First-principles data

compound, symmetry, method, remark, highest phonon wavenumber at q = 0 (without LO–TO splitting) [1/cm]
Pd3Co3Fe, #44, EAM (force field), without LO-TO splitting, 258
NiNbO4, I41md, MACE-MPA-0 (machine-learned potential), without LO-TO splitting, 754
V2RhGa, I4/mmm, DFT-PBEsol, without LO-TO splitting, 311
LaTlSeTe, R3m, PET-MAD-S 1.6 (machine-learned potential), without LO-TO splitting, 135
Ag2Ca3, #127, PET-OMat-S (machine-learned potential), without LO-TO splitting, 174
Na3Fr2Br5, #12, DFT-PBEsol, without LO-TO splitting, 169
AgMgP, #216, PET-OMat-S (machine-learned potential), without LO-TO splitting, 256
NaLiZnSe2, C2/m, DFT-PBEsol, without LO-TO splitting, 386
RbLiBr2, P4/nmm, PET-OMat-S (machine-learned potential), without LO-TO splitting, 342
IrLaGe2, #63, DFT-PBEsol, without LO-TO splitting, 254
In3RhCa3Ge2, #189, DFT-PBEsol, without LO-TO splitting, 203
Zn7Hf6, #166, SevenNet-0 (machine-learned potential), without LO-TO splitting, 269
Ti8C2N, #12, MACE-MPA-0 (machine-learned potential), without LO-TO splitting, 573
RbNbS3, Cmc21, SevenNet-0 (machine-learned potential), without LO-TO splitting, 476
GaIn2La3, #164, PET-OMAD-S (machine-learned potential), without LO-TO splitting, 130
La2GdO3, #164, DFT-r2SCAN, without LO-TO splitting, 362
Co5Mo, #189, EAM (force field), without LO-TO splitting, 304
PtSrBaGe, #160, DFT-PBEsol, without LO-TO splitting, 191
NiCaSb2, #129, SevenNet-0 (machine-learned potential), without LO-TO splitting, 177
AlAgZr, #107, PET-OMAD-S (machine-learned potential), without LO-TO splitting, 278
YClBr2, #12, rVV10, without LO-TO splitting, 253
FeV3Hf2, #194, DFT-PBEsol, without LO-TO splitting, 345
Zn3Hg2S2Te3, #44, Stillinger-Weber (force field), without LO-TO splitting, 415
ZrHf2SiC4, #156, PET-OMat-S (machine-learned potential), without LO-TO splitting, 781